Calculated properties

compound; symmetry; system; theory; remark; result
β-Si3N4; P63/m, No. 176; B_Si-P_Si complex, most stable configuration of each charge state; HSE06; not checked against measurements; "relaxation volume in charge state 0 -10.4 Å^3; slope of the defect formation energy versus biaxial strain in the (001) plane (tensile positive) for charge state 0 256 meV/%; strain sensitivity of the defect formation energy under [100] uniaxial tensile stress, signed minimum over orientations (q = 0) 67 meV/%; strain derivative of the defect formation energy for uniaxial stress along [100] (tensile strain positive), charge state 0, maximum over defect orientations 84 meV/%"
reaction Mo(N(CH3)2)4* → Mo(N(CH3)2)3* + N(CH3)2* on Mo(110) precovered with 11.4 H per nm²; -; surface cell area 1.75 nm²; RPBE//rev-vdW-DF2; the reactant is unbound in this method, so this means little; E_a from the adsorbed reactant 0.44 eV
a (111) superlattice of perovskite SrTiO3 and LaScO3; -; 1 and 1 cation planes in turn, stress-free, space group Pc, pseudocubic axes a ≤ b ≤ c; PBEsol; the same calculation in PBEsol on the r2SCAN+rVV10 structure missed its lab check; "electronic dielectric constant along a 5.42; high-frequency dielectric constant along b 5.47; c-axis electronic dielectric constant 5.47"
wurtzite Ga0.75Sc0.25N with In on 4.17% of the cation sites; -; stress-free, one quasi-random Ga34Sc12In2N48 cell; LDA; not checked against measurements; electromechanical coupling coefficient k_t² 7.6 %
amorphous Al2O3 with 7.2×10¹⁴ OH/cm²; -; "reaction MeSO3H → O3SMe* + H* (by O-H scission; MeSO3H = methanesulfonic acid), 1.11 nm² supercell, gas pressure 10 Pa"; transition-state theory on ωB97M-V//r2SCAN+rVV10; "r2SCAN+rVV10 missed its lab check on sticking probabilities; no saddle was found; one patch of a glass that a learned potential made; the product can fall back, so it assumes a further step that takes 1 s; the slab has a lower form"; "lg(r_net / s⁻¹) per site, competing pathways excluded, T = 150 °C 4.2; lg(r_net / s⁻¹) per site, competing pathways excluded, T = 250 °C 0.9; lg(r_net / s⁻¹) per site, competing pathways excluded, T = 350 °C -1.6; lg(r_net / s⁻¹) per site, competing pathways excluded, T = 450 °C -3.4"
polar Pca2₁ phase of ZrO2 with 6.25 cat.% Sr and compensating vacancies on 3.12% of O sites, the Sr filling adjacent cation planes perpendicular to b in turn; -; stress-free Zr30Sr2O62 cell, monodomain, 1 = long axis, 3 = polarization direction with fluorite as the nonpolar reference; LDA; not checked against measurements; "elastic stiffness constant C11 349 GPa; elastic stiffness constant C22 353 GPa; elastic stiffness constant C33 365 GPa; elastic stiffness constant C23 130 GPa; elastic stiffness constant C13 120 GPa; elastic stiffness constant C12 146 GPa"
C + N system (two neutral atoms in free space); -; lowest-energy electronic solution found, head-on encounter, energy as E_CM; scalar-relativistic Hartree-Fock; not checked against measurements; "minimum approach distance at an energy of 1 eV 0.924 Å; minimum approach distance at an energy of 3 eV 0.893 Å; minimum approach distance at an energy of 10 eV 0.821 Å; minimum approach distance at an energy of 30 eV 0.712 Å; minimum approach distance at an energy of 100 eV 0.547 Å; minimum approach distance at an energy of 300 eV 0.359 Å"
underdense amorphous InGaZnO4 of density 4.75 g/cm³; -; O atom (bonded to 2 In and 1 Ga at 1.84 to 2.08 Å), sample 2, generated by quenching, no defect introduced; HSE06 on r2SCAN geometries; "such values missed their lab check; a learned potential made the glass"; oxygen-17 quadrupolar coupling C_Q 5.02 MHz
aqueous-phase [NiCl(H2O)5]+; -; octahedral coordination, spin triplet; B3LYP-D4/C-PCM with no outer waters; -; max. harmonic vib. freq. 3824 cm^-1
gaseous MoCl3(PMe3)2; -; name: trichlorobis(trimethylphosphine)molybdenum; B2GP-PLYP-D3(BJ)//ωB97X-D3(BJ); not checked against measurements; "ionization energy without geometry relaxation 6.68 eV; adiabatic ionization potential 5.84 eV; E(neutral) − E(anion) with both at the neutral equilibrium geometry 1.30 eV; adiabatic electron affinity (AEA) 1.79 eV; anion vertical detachment energy 2.16 eV"
α-quartz SiO2; P3221; F on O's site, net spin 1 μB at charge 0 and 0 μB at charge -1, in a metastable form at charge -1; r2SCAN; "one charge is never the lowest (negative U); such energies were too low in their lab check"; "vertical electron photoionization energy of the defect in charge state -1 2.95 eV; vertical photoluminescence energy for hole capture at charge -1 3.66 eV"
clean RuAl(110) surface; -; "C atom (in C2H6Al; bonded to 3 H and Al, and to Ru of the surface) of reacted AlMe2Cl (split into C2H6Al (on Ru) and Cl (on Al and Ru)), coverage 1.00 × 10¹⁴ cm⁻²"; r2SCAN on r2SCAN+rVV10 geometries; other products may be lower; "Bader charge on C in the ground state -0.56 e; q_Bader(C) with the core hole (hole charge included) -1.30 e; extra electrons in the adsorbate's Bader volumes with the core hole relative to the ground state (overestimate of charge transfer) 0.63"
amorphous HfO2 with 6.7×10¹⁴ OH/cm²; -; "reaction SiMe2(tBu)(NMe2) → SiMe2(tBu)* + NMe2* (with further changes of bonds; SiMe2(tBu)(NMe2) = (tert-butyl)(dimethylamino)dimethylsilane), 1.19 nm² supercell, gas pressure 10 Pa"; transition-state theory on HSE06-D3(BJ)//r2SCAN+rVV10; "r2SCAN+rVV10 missed its lab check on sticking probabilities; a lower path may exist; one patch of a glass that a learned potential made; other bonds change too; with estimated vibrations"; "lg(r_net / s⁻¹) per site, competing pathways excluded, T = 150 °C -16.0; lg(r_net / s⁻¹) per site, competing pathways excluded, T = 250 °C -13.7; lg(r_net / s⁻¹) per site, competing pathways excluded, T = 350 °C -12.2; lg(r_net / s⁻¹) per site, competing pathways excluded, T = 450 °C -11.0"
the reaction Ta((CH3)3CN)(NH2)* → Ta((CH3)3CN)(NH)* + H* on N-terminated ε-TaN(10-11); -; -; harmonic transition-state theory on optB88-vdW//rev-vdW-DF2; "the same calculation in rev-vdW-DF2 missed its lab check on barriers; the barrier may be too low, as DFT didn't follow the whole path"; "log10(k_f/s⁻¹) at 200 °C 1.5; log10(k_f/s⁻¹) at 300 °C 3.5; log10(k_f/s⁻¹) at 400 °C 5.0; log10 of the site-normalized backward rate constant in s⁻¹ at unit coverages, 300 °C -3.2"
the reaction N2* → 2 N* on Si-terminated HfSi(210) (axes b < c < a); -; -; harmonic transition-state theory on r2SCAN+rVV10//rev-vdW-DF2; the same calculation in rev-vdW-DF2 missed its lab check on barriers; "log10(k_f/s⁻¹) at 200 °C 3.8; log10(k_f/s⁻¹) at 300 °C 5.1; log10(k_f/s⁻¹) at 400 °C 6.0; log10 of the site-normalized backward rate constant in s⁻¹ at unit coverages, 300 °C -11.7; log10 of the reactive sticking coefficient at 300 °C -3.7"
the aqueous cleavage of the Si-O bond of SiF3-OSi(OH)3 (a cluster model of SiO2) by OH⁻; -; 3 further explicit waters, etchant at 1 mol/L, associative path; ωB97M-V/C-PCM//B3LYP-D4; "this method missed its lab check; the change with temperature is unreliable"; decadic logarithm of the Eyring–Polanyi rate per bond in s⁻¹ at 80 °C with etchant at 1 mol dm⁻³ 1.1
bare Ru(0001) slab; -; "RuO4 adsorbed on a full inhibitor layer of N,N-dimethylaniline (bound by PhNMe2 → C8H10N* + ½ H2; 1.9 per nm²), 1.57 nm² supercell"; transition-state theory on rev-vdW-DF2//r2SCAN+rVV10; "not checked against measurements; its electronic state is in doubt; with estimated vibrations"; "Arrhenius activation energy for molecular desorption (250 °C) 2.12 eV; log10 of the rate coefficient for molecular desorption in s⁻¹ at 150 °C -7.5; log10 of the rate coefficient for molecular desorption in s⁻¹ at 250 °C -2.7; log10 of the rate coefficient for molecular desorption in s⁻¹ at 350 °C 0.6"
bare (100) face of W; -; one impact of a neutral 8 eV He atom, incident along the normal, on a line that passes 1.41 Å from W at the top and 1.74 Å from W at the top, slab at 0 K; r2SCAN molecular dynamics; "the total energy wasn't well conserved; one trajectory, not a mean"; highest recoil energy among the slab's tungsten atoms 0.30 eV
ZnO; -; Ga_Zn center; DD-RSH-CAM; "a further charge may be stable; this method missed its lab check"; "highest stable charge state 1 e; lowest value of q among the stable charge states 0.00 e"
isolated neutral Ru–Ru atom pair; -; lowest-energy electronic solution found, head-on encounter, energy as E_CM; scalar-relativistic CCSD(T); not checked against measurements; "minimum approach distance at an energy of 1 eV 1.647 Å; minimum approach distance at an energy of 3 eV 1.596 Å; minimum approach distance at an energy of 100 eV 1.116 Å; minimum approach distance at an energy of 300 eV 0.907 Å; minimum approach distance at an energy of 1000 eV 0.687 Å"
polar-face SiO2/4H-SiC interface model 3; -; "Si atom (bonded to 1 O at 1.66 Å and 3 C at 1.88 to 1.90 Å; 0.6 Å into the 4H-SiC from the interface at the Si face (0001) of 4H-SiC) in a stack"; HSE06; one small model of the interface; q_IAO(Si) in the ground state 1.27 e
La-doped layered hexagonal Al0.75Sc0.25N (16.7% of cation sites, layers held flat); -; ε_xx = ε_yy = +3% referred to the wurtzite phase's (0001) plane, one SQS realization, Al28Sc12La8N48; HSE06 on r2SCAN+rVV10 geometries; this method missed its lab check; theoretical bandgap energy (counting any defect levels) 2.21 eV
the gas-phase protolysis Co(tmeda)Cl2 + N2H4 → Co(NH2NH)(tmeda)Cl + HCl; -; tmeda: tetramethylethylenediamine; ωB97M-V//ωB97X-D3(BJ); this method missed its lab check on transition metals' reaction enthalpies; "ΔH_rxn at 298 K 124.3 kJ mol⁻¹; ΔG of reaction at 100 °C and 1 bar 130.4 kJ mol⁻¹; ΔG of reaction at 200 °C and 1 bar 131.8 kJ mol⁻¹; ΔG of reaction at 300 °C and 1 bar 133.0 kJ mol⁻¹; ΔG of reaction at 400 °C and 1 bar 134.0 kJ mol⁻¹"
vacuum-separated Hf0.5Zr0.5O2 (001) slab containing 12 cation layers and constructed from the monoclinic structure (space group P21/c); -; Hf planes alternating with Zr planes, no capping or adsorbates; r2SCAN+rVV10; not checked against measurements; "ECoN in cation layer 1 (numbered from the side with the higher vacuum level) 4.9; ECoN in cation layer 2 (numbered from the side with the higher vacuum level) 6.4; ECoN in cation layer 3 (numbered from the side with the higher vacuum level) 6.6; ECoN in cation layer 4 (numbered from the side with the higher vacuum level) 6.7; ECoN in cation layer 5 (numbered from the side with the higher vacuum level) 6.7; ECoN in cation layer 6 (numbered from the side with the higher vacuum level) 6.7"